Computed values

La3PtCu3 (space group Imm2) by r2SCAN meta-GGA → number of 5d electrons per lanthanum atom in filled states 2.2, occupied La 5d band centre relative to E_F -2.07 eV, number of 4f electrons per lanthanum atom in filled states 0.2, occupied La 4f band centre relative to E_F -2.03 eV, number of 5d electrons per platinum atom in filled states 9.0, occupied Pt 5d band centre relative to E_F -3.56 eV
Cr₂TiTe₄ (space group #8) by r2SCAN meta-GGA → calculated band gap of the insulating spin channel 0.58 eV
Y2NiAlO6 (space group P21/c) by r2SCAN+U → C46 1.9 GPa
Hf2ZrNi2Pd2As4 (space group Pm) by r2SCAN meta-GGA → calculated band gap in the presence of spin-orbit coupling 0.00 eV
ZrS₂IBr (space group #2) by r2SCAN+rVV10 → mean Bader atomic volume of zirconium 12.8 Å³, mean Bader atomic volume of sulfur 26.1 Å³, mean Bader atomic volume of iodine 43.2 Å³, mean Bader atomic volume of bromine 33.6 Å³
LaAg(CO₃)₂ (space group #15) by r2SCAN shifted to the HSE06 gap → index of refraction along b at a wavelength of 589 nm 1.69, n_c(589 nm) 1.77, refractive index at 589 nm normal to the bc plane 1.82
UO₂I (space group #63) by r2SCAN+rVV10 → mean atomic volume 22.9 Å³ per atom
Zr₃Te₂ (space group #139) by r2SCAN+rVV10 → Im ε_inter at ħω = 0.5 eV 13, Im ε_inter at ħω = 0.75 eV 12, Im ε_inter at ħω = 1 eV 16, Im ε_inter at ħω = 1.25 eV 8.4, Im ε_inter at ħω = 1.5 eV 12, Im ε_inter at ħω = 2 eV 8.8